Computed values

SnCl4-adsorbed α-quartz SiO2 (0001) surface, 9.7 geminal silanol groups/nm², undissociated, 0.70 molecules/nm² by RPBE-D3//r2SCAN+rVV10 (remark: the same calculation in r2SCAN+rVV10 missed its lab check) => adsorption energy (negative if bound) -0.37 eV